DFT results

At the r²SCAN+U+rVV10 shifted to the HSE06 gap level, Rb2MoOBr5 (I4mm) shows a real part of the refractive index at 589 nm with the electric field perpendicular to c of 2.05 and a refractive index along the c axis at 589 nm of 2.04. According to r²SCAN+U shifted to the HSE06 gap, rhombohedral CdNi$_2$TeO$_6$ (R3) has a real part of the refractive index at 589 nm with the electric field perpendicular to c of 2.10 and a refractive index along the c axis at 589 nm of 2.08. At the r²SCAN+rVV10 shifted to the HSE06 gap level, orthorhombic La$_2$AuInTe$_5$ (Cmc2$_1$) shows a refractive index along the a axis at 589 nm of 4.04, an index of refraction along b at a wavelength of 589 nm of 4.28 and a refractive index along the c axis at 589 nm of 4.15. At the r²SCAN shifted to the HSE06 gap level, trigonal AcSc(PO$_4$)$_2$ (P-3m1) shows a real part of the refractive index at 589 nm with the electric field perpendicular to c of 1.70 and a refractive index along the c axis at 589 nm of 1.74. At the r²SCAN+rVV10 shifted to the HSE06 gap level, KMgPuCl6 (P-31c) shows a real part of the refractive index at 589 nm with the electric field perpendicular to c of 1.65 and a refractive index along the c axis at 589 nm of 1.61. At the r²SCAN+rVV10 shifted to the HSE06 gap level, monoclinic Bi$_3$SbTe$_6$ (P2$_1$/m) shows an index of refraction along b at a wavelength of 589 nm of 5.25, a refractive index (589 nm, 8° from c) of 5.62 and a refractive index n for 589 nm light polarised nearly normal to the b–c plane of 6.76. At the r²SCAN shifted to the HSE06 gap level, K2Hg3F8 (C2/m) shows a refractive index n for 589 nm light polarised nearly normal to the b–c plane of 1.53, a refractive index (589 nm, 6° from c) of 1.56 and an index of refraction along b at a wavelength of 589 nm of 1.57. At the r²SCAN+U shifted to the HSE06 gap level, trigonal Ba$_3$NiRuSbO$_9$ (P-3m1) shows a real part of the refractive index at 589 nm with the electric field perpendicular to c of 2.22 and a refractive index along the c axis at 589 nm of 2.26. According to r²SCAN shifted to the HSE06 gap, Nd3MnAlS7 (P63) has a real part of the refractive index at 589 nm with the electric field perpendicular to c of 2.60 and a refractive index along the c axis at 589 nm of 2.63. At the r²SCAN+U shifted to the HSE06 gap level, Li2MoO6U (P1) shows a refractive index at 589 nm in a direction 50° from the a axis of 2.85, a refractive index (589 nm, 18° from c) of 3.09 and a principal refractive index at 589 nm (20° from b) of 3.53. According to r²SCAN+rVV10 shifted to the HSE06 gap, monoclinic TlBaVS$_4$ (P2$_1$/m) has a refractive index (589 nm, 48° from c) of 2.68, a refractive index at 589 nm in a direction 30° from the a axis of 2.80 and an index of refraction along b at a wavelength of 589 nm of 2.82. According to r²SCAN shifted to the HSE06 gap, monoclinic CsRb$_2$KSb$_2$O$_5$ (Cm) has a refractive index at 589 nm in a direction 19° from the a axis of 1.77, an index of refraction along b at a wavelength of 589 nm of 1.85 and a refractive index (589 nm, 27° from c) of 1.86. According to r²SCAN+U shifted to the HSE06 gap, orthorhombic BiMg$_2$CrO$_6$ (Cmcm) has a refractive index along the a axis at 589 nm of 2.11, an index of refraction along b at a wavelength of 589 nm of 1.99 and a refractive index along the c axis at 589 nm of 2.17. According to r²SCAN shifted to the HSE06 gap + SOC, rhombohedral NaBi$_2$PaS$_6$ (R3) has a real part of the refractive index at 589 nm with the electric field perpendicular to c of 3.53 and a refractive index along the c axis at 589 nm of 3.47. According to r²SCAN+rVV10 shifted to the HSE06 gap, AsBiBr2Ca4 (P2/m) has an index of refraction along b at a wavelength of 589 nm of 2.75, a n(589 nm) for E ⊥ bc of 2.84 and a refractive index along the c axis at 589 nm of 3.12. At the r²SCAN+U+rVV10 shifted to the HSE06 gap level, KBiVBr6 (P-31c) shows a real part of the refractive index at 589 nm with the electric field perpendicular to c of 2.10 and a refractive index along the c axis at 589 nm of 2.01. At the r²SCAN+U+rVV10 shifted to the HSE06 gap level, monoclinic Rb$_2$FeI$_4$ (P2$_1$) shows an index of refraction along b at a wavelength of 589 nm of 1.88, a refractive index at 589 nm in a direction 30° from the a axis of 1.89 and a refractive index (589 nm, 10° from c) of 1.90. At the r²SCAN+rVV10 shifted to the HSE06 gap level, monoclinic Ba$_2$TiSe$_4$ (P2$_1$/m) shows a principal refractive index at 589 nm (axis nearly normal to the ab plane) of 2.62, a refractive index at 589 nm in a direction 7° from the a axis of 2.65 and an index of refraction along b at a wavelength of 589 nm of 2.70. According to r²SCAN+U shifted to the HSE06 gap, rhombohedral PbFe$_2$O(BO$_3$)$_2$ (R32) has a real part of the refractive index at 589 nm with the electric field perpendicular to c of 1.82 and a refractive index along the c axis at 589 nm of 1.92. According to r²SCAN shifted to the HSE06 gap, monoclinic CsLaCdO$_3$ (P2$_1$/m) has a refractive index at 589 nm in a direction 33° from the a axis of 1.84, an index of refraction along b at a wavelength of 589 nm of 1.91 and a refractive index (589 nm, 51° from c) of 2.00. At the r²SCAN+U+rVV10 shifted to the HSE06 gap level, trigonal KBiVCl$_6$ (P-31c) shows a real part of the refractive index at 589 nm with the electric field perpendicular to c of 1.93 and a refractive index along the c axis at 589 nm of 1.86. According to r²SCAN+rVV10 shifted to the HSE06 gap, monoclinic RbNaCd$_3$S$_4$ (Cm) has a refractive index (589 nm, 20° from c) of 2.21, an index of refraction along b at a wavelength of 589 nm of 2.29 and a refractive index at 589 nm in a direction 65° from the a axis of 2.34. At the r²SCAN+U+rVV10 shifted to the HSE06 gap level, triclinic In$_2$Cr$_3$F$_8$ (P-1) shows a refractive index (589 nm, 37° from c) of 1.75, a refractive index at 589 nm in a direction 34° from the a axis of 1.82 and a principal refractive index at 589 nm (3° from b) of 2.34. According to r²SCAN+rVV10 shifted to the HSE06 gap, monoclinic C$_7$H$_5$FO$_2$ (P2$_1$/c) has an index of refraction along b at a wavelength of 589 nm of 1.59, a refractive index at 589 nm in a direction 36° from the a axis of 1.85 and a refractive index (589 nm, 22° from c) of 1.99. According to r²SCAN+rVV10 shifted to the HSE06 gap, orthorhombic Cs$_3$KOBr$_2$ (Immm) has a refractive index along the a axis at 589 nm of 1.66, an index of refraction along b at a wavelength of 589 nm of 1.69 and a refractive index along the c axis at 589 nm of 1.77. At the r²SCAN shifted to the HSE06 gap + SOC level, monoclinic Na$_2$Pb$_3$Br$_8$ (C2/m) shows a refractive index at 589 nm in a direction 32° from the a axis of 2.20, an index of refraction along b at a wavelength of 589 nm of 2.21 and a refractive index (589 nm, 33° from c) of 2.21. At the r²SCAN shifted to the HSE06 gap level, monoclinic PbGe(PO$_4$)$_2$ (C2/c) shows a refractive index (589 nm, 3° from c) of 1.78, an index of refraction along b at a wavelength of 589 nm of 1.79 and a refractive index n for 589 nm light polarised nearly normal to the b–c plane of 1.82. According to r²SCAN+rVV10 shifted to the HSE06 gap, monoclinic La$_3$NSe$_3$ (P2$_1$/c) has an index of refraction along b at a wavelength of 589 nm of 2.81, a refractive index (589 nm, 21° from c) of 2.83 and a refractive index at 589 nm in a direction 16° from the a axis of 2.87. At the r²SCAN+rVV10 shifted to the HSE06 gap level, tetragonal CuInGa$_4$Se$_8$ (P-42m) shows a real part of the refractive index at 589 nm with the electric field perpendicular to c of 2.96 and a refractive index along the c axis at 589 nm of 3.12. According to r²SCAN+rVV10 shifted to the HSE06 gap, triclinic C$_{20}$H$_{36}$N$_6$NiS$_2$ (P-1) has a principal refractive index at 589 nm (51° from b) of 1.64, a principal refractive index at 589 nm (44° from b) of 1.72 and a refractive index (589 nm, 31° from c) of 1.93. According to r²SCAN+U shifted to the HSE06 gap, orthorhombic SrMg$_2$NiF$_8$ (Cmmm) has a refractive index along the a axis at 589 nm of 1.44, an index of refraction along b at a wavelength of 589 nm of 1.44 and a refractive index along the c axis at 589 nm of 1.45. According to r²SCAN shifted to the HSE06 gap, trigonal FrSm(SeO$_4$)$_2$ (P-3) has a real part of the refractive index at 589 nm with the electric field perpendicular to c of 1.63 and a refractive index along the c axis at 589 nm of 1.65.